DFT results

With rev-vdW-DF2, we obtain for the reaction Al(dmap)Cl* → Al(dmap)* + Cl* on Al-terminated Ni2Al3(10-11) (dmap: 1-dimethylamino-2-propoxide) (remark: an earlier saddle may be higher) an aluminum-chlorine distance in the activated complex (bond being broken) of 3.22 Å, an absolute value of the transition-state imaginary frequency, frozen slab of 45 cm^-1, a q_Bader(ads) at the TS of -1.37 e and a ZPE correction to E_a,fwd of -0.01 eV. Calculations on the Al(CH3)Cl* → Al(CH3)* + Cl* step on the (001) face of Al/Cu-terminated η2-CuAl, indexed with b < c < a with rev-vdW-DF2 yield an aluminum-chlorine distance in the activated complex (bond being broken) of 3.13 Å, an absolute value of the transition-state imaginary frequency, frozen slab of 64 cm^-1 and a ZPE correction to E_a,fwd of -0.02 eV.